First-principles data

Calculations on orthorhombic O9 S2 Tl1 V1 (space group P2_12_12_1, orthorhombic) with DFT (r2SCAN) yield a field gradient Vzz (Tl) of 6.18 ×10²¹ V/m², a field gradient's asymmetry (Tl) of 0.33, a field gradient Vzz (V) of -3.05 ×10²¹ V/m², a field gradient's asymmetry (V) of 0.91, a quadrupole coupling size (V) of 3.83 MHz and a highest NQR line (V) of 0.749 MHz.
Calculations on hexagonal Ge3 Zr5 (space group P6_3/mcm, hexagonal) with DFT (r2SCAN) yield a field gradient Vzz (Ge) of 7.06 ×10²¹ V/m², a field gradient's asymmetry (Ge) of 0.69, a quadrupole coupling size (Ge) of 33.5 MHz and a highest NQR line (Ge) of 5.35 MHz.
With DFT (r2SCAN), we obtain for trigonal Cu2 Na1 P2 Y1 (space group P-3m1, trigonal) a field gradient Vzz (Cu) of 9.61 ×10²¹ V/m², a field gradient's asymmetry (Cu) of 0.00, a quadrupole coupling size (Cu) of 51.1 MHz, a highest NQR line (Cu) of 25.6 MHz, a field gradient Vzz (P) of -0.93 ×10²¹ V/m² and a field gradient's asymmetry (P) of 0.00.
Calculations on rhombohedral B2 Ni1 O6 Sn1 (space group R-3, rhombohedral) with r2SCAN+U yield a field gradient Vzz (B) of 2.79 ×10²¹ V/m², a field gradient's asymmetry (B) of 0.00, a quadrupole coupling size (B) of 2.74 MHz, a highest NQR line (B) of 1.37 MHz, a field gradient Vzz (O) of -8.92 ×10²¹ V/m² and a field gradient's asymmetry (O) of 0.48.